Formula  Symmetry  Theory  Formation enthalpy [eV/atom]
CuScAs₂O₇  C2, No. 5  r2SCAN  -1.79